| Formula | Symmetry | System | Functional | Remark | Result |
|---|---|---|---|---|---|
| CH₃CH₂I* → CH₂CH₂I* + H* on Mo(110) precovered with 8.9 Cl/nm² | - | cell cross-section 1.12 nm^2 | harmonic transition-state theory on RPBE//rev-vdW-DF2 | the barrier may be too high, as the path starts above the reactants' lowest state; the layer rearranges into a higher form than its reference, and a lower one may exist; the reactant is unbound in this method, so this means little | log10 of the rate constant of the forward reaction in s⁻¹ at 200 °C -13.8; log10 of the rate constant of the forward reaction in s⁻¹ at 300 °C -9.4; log10 of the rate constant of the forward reaction in s⁻¹ at 400 °C -6.2 |
| monoclinic zirconium oxide | - | Ta_Zr defect, charge 0, spin 1/2, about C1 symmetry, nucleus: Zr with 7 O at 2.05 to 2.28 Å, 3.44 Å from the atom with the most spin | DD-PBE0 on HSE06 geometries | not checked against measurements | e²qQ/h (⁹¹Zr) -23.1 MHz |
| cubic Y2O3 | Ia-3 | Mn on Y's site, on the Y site with 6 O neighbours at a mean 2.28 Å, net spin 3 μB at charge +1 and 4 μB at charge 0 | r2SCAN | the host also self-traps holes; from an extrapolated curve; such barriers missed their lab check, and real ones can be far lower | classical barrier for hole capture at charge state 0 (configuration-coordinate diagram) 0.03 eV |
| SiH₃CH₃* dissociation into SiH₂CH₃* and H* on the Si-terminated (112) surface of tetragonal MoSi₂ with 5.6 preadsorbed I atoms per nm² | - | cell cross-section 1.24 nm^2 | rev-vdW-DF2 | this method missed its lab check on clean surfaces' barriers; the surface itself rearranges; the barrier may be far too high, as the path may not begin at the reactant's lowest pose; the layer rearranges into a higher form than its reference, and a lower one may exist; the search may have missed a lower arrangement of the layer | ETS − EIS, with the adsorbed reactant as initial state 1.04 eV |
| alpha-bismuth triselenide | - | Nb_Bi defect | HSE06 | a further charge may be stable; this method missed its lab check | highest stable charge state 2 e; lowest thermodynamically stable charge state 0.00 e |
| amorphous In-Zn-O with In:Zn = 1:5 | - | Zn atom (bonded to 4 O; 3.41 Å from the defect) at an O vacancy (charge +2; the missing O was bonded to 1 In and 3 Zn; nearest metals Zn at 2.4 Å, Zn at 2.5 Å, Zn at 2.7 Å, Zn at 3.1 Å and In at 3.1 Å) | LAK on r²SCAN geometries | such values missed their lab check; a learned potential made the glass; includes a lasting rearrangement of the glass | C_Q(⁶⁷Zn) 16.0 MHz |
| Ga₂O₃ (amorphous) | - | Ga atom (bonded to 6 O; 3.46 Å from the defect) at an O vacancy holding one H (charge +1; as H on metal; the missing O was bonded to 3 Ga; nearest metals Ga at 1.9 Å, Ga at 1.9 Å, Ga at 2.2 Å, Ga at 3.2 Å and Ga at 3.4 Å) | HSE06 on r²SCAN geometries | such values missed their lab check; a learned potential made the glass | gallium-71 quadrupolar coupling C_Q -16.4 MHz |
| Si(100)-(2×1) with mixed OH/H termination, one OH and one H on every dimer, all OH on a common side of the row | - | etch step (*Si)2(*SiH)Si(OH) + HF(g) + HF(g) → (*Si)2SiF(OH) + *SiH2 + HF(g) (HF breaking the Si-Si dimer bond, with a second HF as the proton's relay), 1.18 nm^2 surface supercell | ωB97M-V//r²SCAN+rVV10 | r2SCAN+rVV10 missed its lab check on barriers; a higher saddle may lie on the way; the surface is metastable, as it has a lower form | ΔE‡ relative to the adsorbed state 2.14 eV; transition-state energy relative to the separated reactants 0.82 eV; reverse activation energy from the adsorbed products 2.81 eV |
| nitrided SiO₂ layer on (112̄0)-oriented 4H-SiC | - | Si atom (bonded to 1 H at 1.48 Å, 1 N at 1.81 Å and 2 C at 1.82 to 1.92 Å; 5.7 Å from the defect's centre; 0.7 Å into the 4H-SiC from the interface) at interstitial H (charge -1; 2.4 Å into the amorphous SiO2 from the interface) in a stack | HSE06 ΔSCF | atoms' shifts narrowly missed their lab check; one small model of the interface; the frozen core made Si's shifts 12% too large in test molecules | Si 2p BE shift (reference: mean peak position inside defect-free 4H-SiC) -0.54 eV |
| the reaction IrCl(CO)3* → IrCl(CO)2* + CO* on Ir(111) precovered with 3.9 C2H5 per nm² | - | 1.03 nm² cell | harmonic transition-state theory on rev-vdW-DF2 | this method missed its lab check on clean surfaces' barriers; the layer rearranges into a higher form than its reference, and a lower one may exist; may be too fast, as any rise to the separated fragments isn't counted | log10 of the unblocked reaction probability per gas-surface encounter at 300 °C (no blocking by the layer) 0.0 |
| GaN (wurtzite), Be content 8.33% and Ge content 8.33% of cation sites | - | cell relaxed to zero stress, single Ga₄₀Be₄Ge₄N₄₈ SQS, lowest-energy polarization inversion path found with no imposed uniformity, 48 f.u. | r²SCAN+rVV10 | not checked against measurements | transition-state energy for polarization switching, relative to the initial polar state 110.7 meV per formula unit |
| the reaction SiH2(CH3)2* → SiH(CH3)2* + H* on W(110) | - | - | r²SCAN+rVV10//rev-vdW-DF2 | not checked against measurements | ΔE_rxn (species adsorbed separately) -0.28 eV |
| the reaction ZrF* → Zr* + F* on Al-terminated D023-ZrAl3(110) | - | - | RPBE//rev-vdW-DF2 | - | ETS − EIS, with the adsorbed reactant as initial state 1.51 eV |
| a free-standing (0001) film of 6 cation layers cut from wurtzite (P63mc) AlN | - | 2×2 cell, with 4 × (F⁻ added on the positive face and H⁺ added on the negative face) per 33 Å² cell | r²SCAN on r²SCAN+rVV10 geometries | not checked against measurements; unsure, as the film's gap is nearly or fully closed in r2SCAN+rVV10; includes the effect of the field from its faces' net charge; the bare film is only metastable | total-energy change per pair of compensating surface charges, relative to the bare film, with HF consumed (negative if favored) -3.905 eV |
| gaseous Si(OMe)2(OEt) | - | name: ethoxodimethoxosilicon | binary-encounter-Bethe (BEB) theory on G0W0 levels//ωB97X-D3(BJ) | not checked against measurements | electron energy at the ionization cross section maximum 80 eV |
| polar orthorhombic hafnium dioxide | Pca2₁, no. 29 | Oᵢ defect, total magnetization (μB): 1 for q = -1, 0 for q = -2 | r2SCAN | one charge is never the lowest (negative U); such values missed their lab check | effective phonon frequency ħΩ for charge state -1 in the -1/-2 configuration coordinate diagram 26 meV; relaxation energy in charge state -2, from the equilibrium geometry of charge state -1 1.62 eV; SHR in charge state -2, from the geometry of charge state -1 46; effective phonon frequency ħΩ for charge state -2 in the -1/-2 configuration coordinate diagram 31 meV; emission linewidth at 0 K for electron capture by the -1 charge state 0.60 eV |
| gaseous Cr(C6H6)(CO)3⁻ | - | anion of: (benzene)tricarbonylchromium | ωB97M-V//ωB97X-D3(BJ) | the ion is at best metastable | ground-state multiplicity 2 |
| NH₂ on alpha-Al₂O₃(0001) bearing 5.1 singly coordinated OH and 5.1 bridging OH per nm² | - | coverage 0.73 × 10¹⁴ cm⁻², molecular state | r²SCAN+rVV10 | at best metastable, as a reacted form is lower in r2SCAN+rVV10; a bond of the surface opens | shortest bond from adsorbate N to surface Al 2.03 Å; min. d(H···O), H-bond with the adsorbed molecule's N-H as the donor 2.06 Å; maximum change in N–H bond length upon adsorption 0.009 Å |
| In-Ga-Zn oxide (amorphous, 1:1:4 metal atomic ratio) | - | O atom (bonded to 4 Zn; 2.80 Å from the defect) at an O vacancy holding one H (charge -1; as H on metal; the missing O was bonded to 1 In and 2 Zn; nearest metals Zn at 1.6 Å, Zn at 1.8 Å, In at 1.8 Å, In at 2.8 Å and Zn at 2.8 Å) | r2SCAN | such values missed their lab check; a learned potential made the glass; metals trap two of the electrons, and in HSE06 such forms are almost never as stable as charge +1 | C_Q (e²qQ/h) of ¹⁷O -3.22 MHz; quadrupole asymmetry parameter η 0.28 |
| SiO₂(101) (α-cristobalite, 4.9 single silanols/nm²) | - | band of the torsion of OH bonded to Ta (mixed with the Ta-O stretch of OH bonded to Ta; the higher in wavenumber of 2 such; one mode per cell) at the reacting site before the step Ta-O-H* + HfCl4 → Ta-O-HfCl3* + HCl (earlier: TaCl5 binds at O-H and loses Cl as HCl, then H2O replaces the grafted group's Cl with OH, releasing HCl (four times)), supercell cross-section 1.6 nm² | r²SCAN+rVV10 | not checked against measurements; less sure, as it couples to atoms that were held | surface-normal component of the infrared intensity per cell 21 km/mol |
| In-Ga-Zn oxide (amorphous, 1:3:6 metal atomic ratio) | - | O atom (bonded to 4 Zn; 3.88 Å from the defect) at an O vacancy (charge +2; the missing O was bonded to 1 Ga and 3 Zn; nearest metals Zn at 2.2 Å, Ga at 2.3 Å, Zn at 2.5 Å, Zn at 2.6 Å and Ga at 3.1 Å) | LAK on r²SCAN geometries | such values missed their lab check; a learned potential made the glass; includes a lasting rearrangement of the glass | C_Q (e²qQ/h) of ¹⁷O 2.30 MHz |
| amorphous In-Ga-Zn oxide (In:Ga:Zn = 2:3:1) | - | Zn atom (bonded to 4 O at 1.85 to 2.02 Å), defect-free, quenched sample 7 | LAK on r²SCAN geometries | such values missed their lab check; a learned potential made the glass | C_Q(⁶⁷Zn) -18.7 MHz |
| amorphous In-Ga-O with In:Ga = 1:5 | - | Ga atom (neighbours O at 1.80, 1.83, 1.86 and 2.05 Å; nearest metal In at 3.02 Å; 2.29 Å from the defect) at an O vacancy (charge +2; the missing O was bonded to 1 In and 2 Ga; nearest metals Ga at 1.7 Å, Ga at 2.3 Å, In at 2.5 Å, Ga at 3.0 Å and Ga at 3.2 Å) | r2SCAN | not checked against measurements; a learned potential made the glass; without the cell's charged background, about 0.2 eV higher per unit of positive charge; with the core hole its sign may differ | ΔEB(Ga 1s, initial state) with respect to the pristine-film Ga average 0.16 eV; initial-state chemical shift of the Ga 1s XPS binding energy from the same atom's defect-free value 0.65 eV |
| a-InGaZnO₄ model prepared by cooling at 270 K/ps | - | O atom (of a hydroxyl; neighbours Zn at 2.03 Å (which has 4 O), Zn at 2.07 Å (4 O), In at 2.33 Å (6 O); H at 0.965 Å; 0.97 Å from the defect) at interstitial H (charge +1; as a hydroxyl; nearest metals Zn at 2.6 Å, Zn at 2.6 Å, Zn at 2.7 Å, In at 2.9 Å and Ga at 3.1 Å), 1 eV broadening, energies calibrated against the measured ZnO peak | r²SCAN with half a core hole | such values missed their lab check; a learned potential made the glass | position of the 5th of 5 absorption peaks at the O K edge 547.0 eV |
| the gas-phase protolysis Ru(C2H5)Cp(CO)2 + PH3 → Ru(C2H5)(PH2)(CO)2 + CpH | - | - | ωB97X-D3(BJ) | - | Ru–C bond distance (reacting bond, first reactant) 2.25 Å; Mayer bond order of the reacting Ru-C bond in the first reactant 1.82; Ru Hirshfeld charge (first reactant) 0.33 e; reacting H-P bond distance in reactant 2 1.42 Å; Mayer bond order (MBO) of the reactive H–P bond in the second reactant 0.98 |
| transition state of the gas-phase ligand exchange Nb((CH3)3CN)(N(CH3)2)3 + BCl3 → Nb((CH3)3CN)(N(CH3)2)2Cl + BCl2N(CH3)2 | - | singlet channel, step 2 out of 2 | ωB97X-D3(BJ) | - | absolute frequency of the imaginary mode 60 cm^-1; net charge of the first reactant fragment from Hirshfeld population analysis 0.24 e |
| bare Rh(111) | - | Si atom (in SiH; bonded to H, and to 3 Rh of the surface) of reacted SiH2 (split into SiH (on Rh) and H (on Rh)), coverage 1.01 per nm² | RPBE ΔSCF on r²SCAN+rVV10 geometries | its lab check passed, but had no case like this; other products may be lower | Si 2p3/2 BE (vs. EF, one-point calibration to experiment) 99.10 eV |
| amorphous In-Ga oxide (In:Ga = 3:1) | - | O atom (bonded to 4 In; 3.83 Å from the defect) at interstitial H (charge +1; as a hydroxyl; nearest metals In at 2.5 Å, In at 2.7 Å, In at 2.9 Å, In at 3.0 Å and In at 3.1 Å) | HSE06 on r²SCAN geometries | such values missed their lab check; a learned potential made the glass | C_Q (e²qQ/h) of ¹⁷O -1.45 MHz |
| HfZrO4 | P-1 | Pd on Zr's site, an ordered alloy | r²SCAN with HSE06 band edges | a further charge may be stable | highest stable charge state 0.00 e; lowest thermodynamically stable charge state -4 e |
| germanium (Ge) | - | W_Ge defect, at the measured lattice, charge -1, spin 1/2, about D2d symmetry, nucleus: Ge with 4 Ge at 2.45 Å, 6.18 Å from the atom with the most spin, mean of 8 alike | DD-PBE0 on HSE06 geometries | - | N↑ − N↓ in the atom's Voronoi cell -0.001 electrons |
| polar orthorhombic (Pca21) ZrO2 with Ga on 9.38% of the cation sites and V on 9.38% of the cation sites | - | stress-free, one quasi-random Zr26Ga3V3O64 cell, single domain, axis 1 the long one and 3 along the polarization as counted from fluorite | PBEsol | not checked against measurements | piezoelectric coefficient d33 0.2 pm/V; piezoelectric coefficient d31 -7.6 pm/V; piezoelectric coefficient d32 -3.0 pm/V; piezoelectric coefficient d15 -9.0 pm/V; piezoelectric coefficient d24 13.0 pm/V; effective piezoelectric coefficient d33,f of a clamped film along c -2.74 pm/V |
| the gas-phase ligand exchange Pt(CH3)2(cod) + AlI3 → Pt(CH3)(cod)I + Al(CH3)I2 | - | cod: 1,5-cyclooctadiene | ωB97M-V//ωB97X-D3(BJ) | not checked against measurements | enthalpy change of the reaction at 298 K -25.4 kJ/mol; Gibbs free energy change for the reaction at 100 °C and 1 bar -35.3 kJ/mol; Gibbs free energy change for the reaction at 200 °C and 1 bar -37.6 kJ/mol; Gibbs free energy change for the reaction at 300 °C and 1 bar -39.9 kJ/mol; Gibbs free energy change for the reaction at 400 °C and 1 bar -42.1 kJ/mol |